Calculated properties

## Ti2Sb (space group #62)
DFT (r2SCAN) results
DOS near E_F (about ±0.4 eV): 0.866 states/eV per atom

## PuGe2 (space group #15)
DFT (r2SCAN) results
DOS near E_F (about ±0.4 eV): 1.005 states/eV per atom
maximum spin magnetic moment on a single atom: 5.080 μ_B

## Y4AuAsSe2 (space group #2)
BEEF-vdW results
DOS near E_F (about ±0.4 eV): 0.545 states/eV per atom

## TiFe6Ge4Si2 (space group #191), [1-100] axis strained uniaxially by -1.5%
HSEsol results
remark: doubtful: the run may have ended in a false, metastable or unconverged electronic or spin state
DOS near E_F (about ±0.4 eV): 0.326 states/eV per atom
maximum spin magnetic moment on a single atom: 2.601 μ_B

## CaCoCu4O6 (space group #25)
vdW-DF-cx results
DOS near E_F (about ±0.4 eV): 0.569 states/eV per atom
spin polarisation near the Fermi level: -23.81 %
maximum spin magnetic moment on a single atom: 2.293 μ_B

## Hf2ZrNi4Si4 (space group #71), [001] axis strained uniaxially by -1%
hybrid DFT (HSE06) results
DOS near E_F (about ±0.4 eV): 0.233 states/eV per atom
strain energy E_s: 1.419 meV/atom
longitudinal stress in uniaxial tension (+) or compression (−): -3.454 GPa

## TiW2CrN4 (space group #156), P3m1 configuration, 9% heteroatomic pairs
DFT-PBEsol results
DOS near E_F (about ±0.4 eV): 0.526 states/eV per atom

## As4SeS (space group P-3m1)
rVV10 results
DOS near E_F (about ±0.4 eV): 0.455 states/eV per atom

## SrCuMnGe2 (space group F222), I-4m2 order
DFT (r2SCAN) results
DOS near E_F (about ±0.4 eV): 0.291 states/eV per atom
spin polarisation near the Fermi level: 17.96 %
maximum spin magnetic moment on a single atom: 3.911 μ_B

## Nb4TeS7 (space group P3m1)
DFT (LDA) results
DOS near E_F (about ±0.4 eV): 0.550 states/eV per atom

## HfTa2C (space group #63)
BEEF-vdW results
DOS near E_F (about ±0.4 eV): 0.484 states/eV per atom

## AgBiTe2 (space group R-3m), started as R-3m
MS0 results
DOS near E_F (about ±0.4 eV): 0.247 states/eV per atom

## Ca2SiTe4 (space group #65)
r2SCAN-L results
DOS near E_F (about ±0.4 eV): 0.255 states/eV per atom

## ordered Hf1.5Ti0.5O (space group #12)
r2SCAN+D3(BJ) results
DOS near E_F (about ±0.4 eV): 0.376 states/eV per atom

## Ga2Al6P6BiSb (space group #8), pressure: 1 GPa
DFT-PBEsol results
remark: doubtful: the average over energy may be far from the value at the Fermi level itself, and can even change the other way
DOS near E_F (about ±0.4 eV): 0.123 states/eV per atom

## Co5CuAl6 (space group #65)
DFT (r2SCAN) results
DOS near E_F (about ±0.4 eV): 0.355 states/eV per atom
spin polarisation near the Fermi level: 33.83 %
maximum spin magnetic moment on a single atom: 0.875 μ_B

## Nb3HfO8 (space group #47), ε = +2% along [100], all other strain components zero
DFT (r2SCAN) results
DOS near E_F (about ±0.4 eV): 0.473 states/eV per atom
strain energy E_s: 5.366 meV/atom
longitudinal stress in uniaxial tension (+) or compression (−): 7.257 GPa

## ZrTaCoNi3 (space group #9)
DFT-PBEsol results
DOS near E_F (about ±0.4 eV): 1.109 states/eV per atom
relative energy vs. R3m ordering: 1.133 meV/atom

## Fe7Co2Al3 (space group #8)
DFT (r2SCAN) results
DOS near E_F (about ±0.4 eV): 0.669 states/eV per atom
spin polarisation near the Fermi level: -48.06 %
maximum spin magnetic moment on a single atom: 2.627 μ_B

## ordered Ta0.75Nb0.25FeCoGa (space group #215), (111) plane strained biaxially by -1.5%
DFT-PBEsol results
DOS near E_F (about ±0.4 eV): 0.613 states/eV per atom
spin polarisation near the Fermi level: 49.17 %
maximum spin magnetic moment on a single atom: 0.566 μ_B
avg. in-plane stress (+ = tension): -6.813 GPa

## PtNi4 (space group I4/mmm), no spin
LDA (VWN) results
DOS near E_F (about ±0.4 eV): 2.135 states/eV per atom

## Fe2AlGe (space group Fmm2)
vdW-DF2 results
DOS near E_F (about ±0.4 eV): 0.888 states/eV per atom
maximum spin magnetic moment on a single atom: 0.000 μ_B

## Co4CuSe8 (space group #216), (111) plane strained biaxially by +0.5%
DFT-PBEsol results
DOS near E_F (about ±0.4 eV): 0.545 states/eV per atom
strain energy E_s: 0.199 meV/atom
avg. in-plane stress (+ = tension): 0.424 GPa

## PuIn2 (space group Cmmm), +1.5% biaxial strain in the (100) plane
DFT (r2SCAN) results
remark: not the ground state; doubtful: it relaxed to a cell whose proportions differ from the given one's by over 8%
DOS near E_F (about ±0.4 eV): 1.337 states/eV per atom
maximum spin magnetic moment on a single atom: 5.340 μ_B
strain energy E_s: 0.276 meV/atom
avg. in-plane stress (+ = tension): 1.336 GPa

## ZrTeSe (space group #164)
vdW-DF results
DOS near E_F (about ±0.4 eV): 0.277 states/eV per atom

## Cu3SbSe4 (space group #7)
DFT (r2SCAN) results
DOS near E_F (about ±0.4 eV): 0.519 states/eV per atom
relative energy vs. I-42m ordering: 60.75 meV/atom

## YNiS3 (space group #62), (001) plane strained biaxially by -3%
DFT (LDA) results
DOS near E_F (about ±0.4 eV): 0.536 states/eV per atom

## ZrNbIr10 (space group #12)
hybrid DFT (HSE06) results
DOS near E_F (about ±0.4 eV): 0.515 states/eV per atom

## Sc8FeCu2 (space group #12)
BEEF-vdW results
DOS near E_F (about ±0.4 eV): 0.858 states/eV per atom

## Ba6Bi3N2 (space group #139), [110] axis strained uniaxially by -1%
DFT-PBEsol results
DOS near E_F (about ±0.4 eV): 1.119 states/eV per atom
strain energy E_s: 0.431 meV/atom
longitudinal stress in uniaxial tension (+) or compression (−): -0.445 GPa

## ordered InGaSn0.5Ge0.5Se3 (space group #38), (001) plane strained biaxially by +1.5%
DFT-PBEsol results
DOS near E_F (about ±0.4 eV): 0.398 states/eV per atom
strain energy E_s: 3.357 meV/atom
avg. in-plane stress (+ = tension): 1.412 GPa

## TiNb5Co4Ni2 (space group #44)
DFT (r2SCAN) results
remark: doubtful: the cells may be in different spin or electronic states, so their differences needn't come from the stated change
DOS near E_F (about ±0.4 eV): 0.918 states/eV per atom